pristine iridium (111) substrate, surface Ir atom (bonded to H and 9 Ir, and to Si of the adsorbate; 0.1 Å above the adsorbate-free surface's top heavy atom; one of 3 alike) beside reacted SiH3(NiPr2) (split into C6H14NSi (on Ir) and 3 × H (on Ir)), coverage 0.98 per nm² | RPBE ΔSCF on r²SCAN+rVV10 geometries (remark: its lab check passed, but had no case like this; other products may be lower) | core-level Ir 4f7/2 binding energy (from the Fermi level, calibrated to one measured line) 60.50 eV | core-level Ir 4f7/2 binding-energy shift (relative to the substrate's own line) -0.31 eV